Computed values

Compound	Symmetry	Method	Formation energy [eV per atom]
Zr2MgH6	R-3m, rhombohedral	DFT (PBE)	-0.47
ScLiGe2O6	R-3, rhombohedral	DFT (r2SCAN)	-2.35
Mg2VO4	P4122	r2SCAN+U	-2.81
Sr2CrOsO6	P4/mcc	r2SCANh	-2.42
ZnPdNiHf	P4/nmm, tetragonal	DFT (r2SCAN)	-0.55
CrCu2AgCl6	R-3, rhombohedral	DFT (PBE)	-0.71
Zn3H2Cl4	Fdd2, orthorhombic	DFT (r2SCAN)	-0.90
K3Eu2TaO6	C2/m	DFT (r2SCAN)	-2.62